DFT results

compound, case, method, remark, result
a-HfO₂ slab with 6.7 surface OH per nm², "reaction O-H* + Hf(NMe2)4 → O-Hf(NMe2)3* + HNMe2 (Hf(NMe2)4 = tetrakis(dimethylamido)hafnium) at a full inhibitor layer of aniline (bound by aniline + OH* → C6H6N* + H2O; 4.2 per nm²), 1.19 nm² cell, gas at 10 Pa", transition-state theory on rev-vdW-DF2//r2SCAN+rVV10, "not checked against measurements; a surface atom is drawn up, over an unknown barrier; an unconfirmed saddle; one patch of a glass that a learned potential made; with estimated vibrations", log10 of the rate constant of the reaction from the adsorbed state in s⁻¹ (250 °C) -13.0
clean ruthenium (0001) surface, "reaction Ru(cymene)(chd) → Ru(cymene)* + chd* (Ru(cymene)(chd) = (1,3-cyclohexadiene)(p-cymene)ruthenium) at a full inhibitor layer of acetic acid (bound by AcOH → C2H3O2* + ½ H2; 7.6 per nm²), less one molecule per cell,, 1.57 nm² cell, gas at 10 Pa", transition-state theory on rev-vdW-DF2//r2SCAN+rVV10, "not checked against measurements; a surface atom is drawn up, over an unknown barrier; from a constrained structure, not a true saddle; its electronic state is in doubt; with estimated vibrations", log10 of the rate constant of the reaction from the adsorbed state in s⁻¹ (250 °C) -58.4
a-Si₃N₄ with 4.3 NH₂/nm² and 4.3 NH/nm², "reaction N-[C3H7Cl2Si]* + HfCl4 → N-HfCl3* + [C3H7Cl2Si]Cl at a full inhibitor layer of trichloro(propyl)silane (bound by Si(nPr)Cl3 + H* → SiC3H7Cl2* + HCl; 2.6 per nm²), 1.16 nm² cell, gas at 10 Pa", transition-state theory on HSE06-D3(BJ)//r2SCAN+rVV10, not checked against measurements; a higher saddle may lie on the way; its edge-sharing tetrahedra may be unusually reactive; one patch of a glass that a learned potential made; the slab has a lower form; with estimated vibrations, log10 of the rate constant of the reaction from the adsorbed state in s⁻¹ (250 °C) -15.2
a-SiO₂ slab with 4.1 surface OH per nm², "reaction O-H* + Hf(NMe2)4 → O-Hf(NMe2)3* + HNMe2 (Hf(NMe2)4 = tetrakis(dimethylamido)hafnium) at a full inhibitor layer of acetic acid (bound by AcOH + OH* → C2H3O2* + H2O; 3.4 per nm²), 1.45 nm² cell, gas at 10 Pa", transition-state theory on rev-vdW-DF2//r2SCAN+rVV10, "not checked against measurements; from a constrained structure, not a true saddle; one patch of a glass that a learned potential made; the slab has a lower form; with estimated vibrations", log10 of the rate constant of the reaction from the adsorbed state in s⁻¹ (250 °C) 2.2
a-Al₂O₃ slab with 7.2 surface OH per nm², "reaction O-H* + MoO2Cl2 → O-MoO2Cl* + HCl at a full inhibitor layer of dichlorodimethylsilane (bound by SiMe2Cl2 + H* → SiC2H6Cl* + HCl; 3.6 per nm²), 1.11 nm² cell, gas at 10 Pa", transition-state theory on HSE06-D3(BJ)//r2SCAN+rVV10, not checked against measurements; one patch of a glass that a learned potential made; the slab has a lower form; with estimated vibrations, log10 of the rate constant of the reaction from the adsorbed state in s⁻¹ (400 °C) -6.5
clean cobalt (0001) surface, "reaction Ru(EtCp)2 → Ru(EtCp)* + EtCp* (Ru(EtCp)2 = bis(ethylcyclopentadienyl)ruthenium) at a full inhibitor layer of butanal (bound by butanal → C4H7O* + ½ H2; 6.1 per nm²), 1.47 nm² cell, gas at 10 Pa", transition-state theory on rev-vdW-DF2//r2SCAN+rVV10, "not checked against measurements; a structure isn't fully relaxed; a surface atom is drawn up, over an unknown barrier; from a constrained structure, not a true saddle; the top may be a constrained point on the way into the layer; with estimated vibrations", log10 of the rate constant of the reaction from the adsorbed state in s⁻¹ (250 °C) -32.8
"Cu₂O(100) surface bearing 5.6 bridging OH groups per nm², representing the native oxide of copper", "reaction O-[C4H12NSi]* + Ru(EtCp)2 → O-Ru(EtCp)* + [C4H12NSi]EtCp (Ru(EtCp)2 = bis(ethylcyclopentadienyl)ruthenium) at a full inhibitor layer of bis(dimethylamino)dimethylsilane (bound by SiMe2(NMe2)2 + H* → SiC4H12N* + C2H7N; 1.4 per nm²), less one molecule per cell,, 1.43 nm² cell, gas at 10 Pa", transition-state theory on rev-vdW-DF2//r2SCAN+rVV10, "not checked against measurements; from a constrained structure, not a true saddle; with estimated vibrations", log10 of the rate constant of the reaction from the adsorbed state in s⁻¹ (250 °C) -30.1
amorphous Ta2O5 with 4.7 OH per nm², "reaction O-H* + HfCl4 → O-HfCl3* + HCl at a full inhibitor layer of butylphosphonic acid (bound by BuPO3H2 + OH* → PC4H10O3* + H2O; 4.7 per nm²), less one molecule per cell,, 1.27 nm² cell, gas at 10 Pa", transition-state theory on rev-vdW-DF2//r2SCAN+rVV10, not checked against measurements; an unconfirmed saddle; one patch of a glass that a learned potential made; the reference layer relaxed to a lower form; the slab has a lower form; with estimated vibrations, log10 of the rate constant of the reaction from the adsorbed state in s⁻¹ (250 °C) -6.9
bare Cu(111), "reaction Hf(NMe2)4 → Hf(NMe2)3* + NMe2* (Hf(NMe2)4 = tetrakis(dimethylamido)hafnium) at a full inhibitor layer of iodoethane (bound by EtI → C2H5* + I*; 2.7 per nm²), less one molecule per cell,, 1.48 nm² cell, gas at 10 Pa", transition-state theory on optB88-vdW//r2SCAN+rVV10, "not checked against measurements; the inhibitors move aside, over an unknown barrier; with estimated vibrations", log10 of the rate constant of the reaction from the adsorbed state in s⁻¹ (250 °C) -3.8
bare W(110), "reaction MeSO3H → CH3O3S* + H* (by C-H scission; MeSO3H = methanesulfonic acid), 1.13 nm² cell, gas at 10 Pa", transition-state theory on rev-vdW-DF2//r2SCAN+rVV10, "this method missed its lab check on sticking probabilities; a lower path may exist; a lower, reacted state exists; with estimated vibrations", log10 of the rate constant of the reaction from the adsorbed state in s⁻¹ (250 °C) 6.8
"OH-terminated wz-CoO(0001), 5.7 bridge-bonded OH per nm², a model for cobalt's native oxide", "reaction [C6H5N]H* + Ru(EtCp)2 → [C6H5N]Ru(EtCp)* + EtCpH (Ru(EtCp)2 = bis(ethylcyclopentadienyl)ruthenium) at a full inhibitor layer of aniline (bound by aniline + OH* → C6H6N* + H2O; 3.6 per nm²), 1.40 nm² cell, gas at 10 Pa", transition-state theory on optB88-vdW//r2SCAN+rVV10, "not checked against measurements; from a constrained structure, not a true saddle; this method nearly closes the oxide's gap; with estimated vibrations", log10 of the rate constant of the reaction from the adsorbed state in s⁻¹ (250 °C) -38.2
clean molybdenum (110) surface, "reaction MoO2Cl2 → MoOCl2* + O* at a full inhibitor layer of butanal (bound by butanal → C4H7O* + ½ H2; 5.9 per nm²), 1.54 nm² cell, gas at 10 Pa", transition-state theory on rev-vdW-DF2//r2SCAN+rVV10, "not checked against measurements; from a constrained structure, not a true saddle; the adsorbed precursor is ionized, so this holds only at about one per cell; the rate leaves out the wait in a deeper state, so may be far too fast; the top may be a constrained point on the way into the layer; with estimated vibrations", log10 of the rate constant of the reaction from the adsorbed state in s⁻¹ (400 °C) 1.3